Calculated properties

HISS predicts that one added water molecule (whole or as two hydroxyls) in amorphous InGaZnO4 of low density (5.24 g/cm³) (remark: a learned potential made the glass; not checked against measurements, and a related check on crystals missed) has a standard deviation over sites beside voids of the energy as two hydroxyls less that as the whole molecule of 0.21 eV. DFT-PBEsol predicts that the band of the bend of GeH bonded to three Ge (24 modes per cell) on H-terminated Ge(110) (one H per surface Ge atom) (cell covering 1.4 square nanometres) (remark: not checked against measurements) has an infrared intensity per cell for polarization perpendicular to the surface of 13 km/mol. rev-vdW-DF2//r2SCAN+rVV10 gives the reaction Ni* + CO(g) → Ni(CO)* at a top Ni atom (originally bonded to 5 Cl) on NiCl2 (10-14) (simulation cell with a 1.44 nm² cross-section parallel to the surface) (remark: not checked against measurements) a reaction energy for uptake of the ligand of -0.78 eV. DFT (r2SCAN) predicts that a suspended (110)-oriented film, 1.21 nm in thickness, of Rh (space group Fm-3m) (9-atomic-layer slab, ordered Cl adsorption on the top side at a coverage of 9.8 × 10¹⁴ atoms/cm²) (remark: magnetic here, unlike the bulk, perhaps spuriously; functionals differ widely on its moments) has an electronic density of states D(E_F) per atom of the conducting material of 1.20 states/(eV atom). rev-vdW-DF2//PBE0-D3(BJ) gives the gas-phase reaction Ta(CH3)3Cl2 → Ta(CH3)2Cl2 + CH3 (remark: not checked against measurements) a ΔH_rxn at 298 K of 256.8 kJ/mol. r2SCAN on HSE06 geometries predicts that Zn on Ga's site in wurtzite GaN (space group P63mc) (charge 0, spin 1/2, about Cs symmetry, nucleus: N with 3 Ga at 1.94 to 1.95 Å and 1 Zn at 2.15 Å, with the most spin) has a ¹⁴N nuclear quadrupole coupling constant of 1.23 MHz and an atomic spin population (Voronoi partitioning) of 0.267 electrons. HSE06-D3(BJ)//r2SCAN+rVV10 predicts that the reaction GeH2(g) → GeH2* (addition to dangling bonds; the Ge atom bridges the two sites) at the two atoms of one dimer (bare Ge and bare Ge) on clean Si(001)-2×1 (2.36 nm² cell) (remark: not checked against measurements) has an energy of reaction, from isolated reactants to product of -2.58 eV. transition-state theory on optB88-vdW//r2SCAN+rVV10 predicts that the reaction O-H* + HfCp(NMe2)3 → O-Hf(C5H5)(NMe2)2* + HNMe2 (HfCp(NMe2)3 = (cyclopentadienyl)tris(dimethylamido)hafnium) at a full inhibitor layer of butyl(dimethylamino)dimethylsilane (bound by SiMe2(nBu)(NMe2) + H* → SiC6H15* + C2H7N; 2.1 per nm²) on a-SiO2 with a surface OH coverage of 4.1 per nm² (1.45 nm² slab cell, gas phase at 10 Pa) (remark: not checked against measurements; a spectator ligand has slipped on or left its metal; an unconfirmed saddle; one patch of a glass that a learned potential made; the separated products may be too high; the slab has a lower form; with estimated vibrations) has a log10 of the net rate per site in s⁻¹ at 150 °C, ignoring competing reactions of -3.9, a log10 of the net rate per site in s⁻¹ at 250 °C, ignoring competing reactions of -4.0 and a log10 of the net rate per site in s⁻¹ at 350 °C, ignoring competing reactions of -4.1.